Computed values

## PbAs2O6 (P-31m)
r2SCAN results
E_f: -1.39 eV per atom

## SrMo(BO₃)₂ (R3̄, #148)
r2SCAN+U results
E_f: -2.69 eV per atom

## BiCuF₆ (R3̄, #148)
r2SCAN results
E_f: -2.11 eV per atom

## HfAs₂ (Pnma, #62)
r2SCAN results
E_f: -0.84 eV per atom

## NaCeSe₂ (R3̄m, #166)
r2SCAN+rVV10 results
E_f: -1.95 eV per atom

## Ti₃NbC₄ (Cmmm, #65)
r2SCAN results
E_f: -0.92 eV per atom

## BaSn₂O₃ (Cmcm, #63)
r2SCAN results
E_f: -1.96 eV per atom

## V6O13 (C2/m)
r2SCAN+U results
E_f: -2.40 eV per atom
experiment: formation enthalpy -2.4307 eV/atom (298 K)

## stannite CuZn₂InS₄ (I4̄2m, #121)
r2SCAN results
E_f: -0.81 eV per atom

## FeSiO3 (C2/c)
r2SCAN+U results
E_f: -2.48 eV per atom
experiment: FeSiO3 (orthorhombic, Pbca): formation enthalpy -2.477 eV/atom

## LaI (P6₃/mmc, #194)
r2SCAN+rVV10 results
E_f: -1.29 eV per atom

## (H₃O)CdCl₃ (Pnma, #62)
r2SCAN+rVV10 results
E_f: -1.11 eV per atom